At the PBEsol level, wurtzite boron monophosphide (+1.5% equibiaxial strain in (10-10)) shows a ΔE vs. the undeformed cell of 7.103 meV/atom and a mean biaxial stress (tension positive) of 6.446 GPa.
At the HSE06 level, hexagonal yttrium disilicide (uniaxially strained by +2.4% along [1-100]) (remark: doubtful) shows a ΔE vs. the undeformed cell of -7.233 meV/atom.
According to LAK, γ-Si3N4 [Fd-3m] (+1.6% uniaxial strain along [001]) has a ΔE vs. the undeformed cell of 2.958 meV/atom and a σ_uniaxial (tensile > 0) of 7.206 GPa.
At the BEEF-vdW level, LaCuS2 [P3m1] (+0.75% shear strain between [0001] and [1-100]) shows a ΔE vs. the undeformed cell of 0.059 meV/atom and a shear stress component of 0.124 GPa.
According to MACE-MPA-0 (machine-learned potential), Cd2SnPbGe2P2As2 [P1, #1] (-1.6% equibiaxial strain in (100)) has a ΔE vs. the undeformed cell of 2.179 meV/atom and a mean biaxial stress (tension positive) of -0.881 GPa.
According to r2SCAN+D4, Ga4BAs5 [I-4m2, #119] (uniaxially strained by +2% along [100]) has a ΔE vs. the undeformed cell of 3.453 meV/atom and a σ_uniaxial (tensile > 0) of 2.653 GPa.
According to r2SCAN, SnGeSi6 [Pm] (+2.25% shear strain between [100] and [001]) has a ΔE vs. the undeformed cell of 1.599 meV/atom and a shear stress component of 1.034 GPa.
At the PBEsol level, In3Al2GaSb6 [P31m, #157] ((0001) in-plane biaxial strain of +1.5%, no out-of-plane cell relaxation) shows a ΔE vs. the undeformed cell of 4.864 meV/atom and a mean biaxial stress (tension positive) of 1.562 GPa.
At the PBEsol level, MgHfN2 [I41/amd] (+3.6% uniaxial strain along [100], other dimensions held) shows a ΔE vs. the undeformed cell of 16.82 meV/atom and a σ_uniaxial (tensile > 0) of 12.94 GPa.
According to MS0, SrCO3 (strontium carbonate) [R3m, #160] (-1.5% equibiaxial strain in (11-20)) has a ΔE vs. the undeformed cell of 2.637 meV/atom and a mean biaxial stress (tension positive) of -1.793 GPa.
At the r2SCAN level, ZnCdSn2P3As [P1] (+1% biaxial strain in the (001) plane) shows a ΔE vs. the undeformed cell of 1.412 meV/atom and a mean biaxial stress (tension positive) of 0.904 GPa.
At the r2SCAN level, rhombohedral potassium niobium oxide [R3m, #160] (+2% equibiaxial strain in (0001)) shows a ΔE vs. the undeformed cell of 8.806 meV/atom and a mean biaxial stress (tension positive) of 5.188 GPa.
At the MACE-MPA-0 (machine-learned potential) level, rhombohedral LaFeO3 [R-3c] (-2.4% biaxial strain in the (0001) plane) shows a ΔE vs. the undeformed cell of 15.96 meV/atom and a mean biaxial stress (tension positive) of -8.541 GPa.
At the GFN1-xTB (tight binding) level, In2AlP2As [P3m1, #156] (+1% equibiaxial strain in (0001)) shows a ΔE vs. the undeformed cell of 1.542 meV/atom and a mean biaxial stress (tension positive) of 0.988 GPa.
At the HSE06 level, Au2Cu2SnSb [I4mm, #107] (+2% equibiaxial strain in (001)) (remark: doubtful) shows a ΔE vs. the undeformed cell of 4.988 meV/atom.
According to r2SCAN, MgZn5Te6 [P3m1] (-0.8% biaxial strain in the (10-10) plane) has a ΔE vs. the undeformed cell of 1.046 meV/atom and a mean biaxial stress (tension positive) of -0.718 GPa.